Computed values

[DD-PBE0 on HSE06 geometries] Si2N2O (Cmc21, orthorhombic), Sc_Si, charge 0, spin 1/2, about C1 symmetry, nucleus: Sc with 1 O at 1.87 Å and 4 N at 1.98 to 2.86 Å, part of the defect, 2.19 Å from the atom with the most spin (remark: not checked against measurements): eQV_zz/h at the ⁴⁵Sc nucleus = -53.8 MHz
[DD-PBE0 on HSE06 geometries] monoclinic HfO2 (P21/c, monoclinic), (Sc_Hf + La_Hf) complex, charge -1, spin 1/2, about C1 symmetry, nucleus: Sc with 7 O at 2.03 to 2.63 Å, part of the defect, 2.04 Å from the atom with the most spin (remark: not checked against measurements; this charge is never the stable one): eQV_zz/h at the ⁴⁵Sc nucleus = 13.3 MHz
[DD-PBE0 on HSE06 geometries] MgO (Fm-3m), B on Mg's site next to Sc on Mg's site, charge -1, spin 1/2, about Cs symmetry, nucleus: Sc with 6 O at 2.05 to 2.41 Å and 1 B at 2.38 Å, part of the defect, 2.38 Å from the atom with the most spin (remark: not checked against measurements): eQV_zz/h at the ⁴⁵Sc nucleus = -16.3 MHz
[DD-PBE0 on HSE06 geometries] 4H-SiC (P63mc, hexagonal), (O_i + Sc_Si) complex, 4H polytype, charge 0, spin 1/2, on the quasi-cubic site of Si, about Cs symmetry, nucleus: Sc with 1 O at 2.03 Å and 5 C at 2.08 to 2.77 Å, part of the defect, 2.42 Å from the atom with the most spin (remark: not checked against measurements): eQV_zz/h at the ⁴⁵Sc nucleus = -40.3 MHz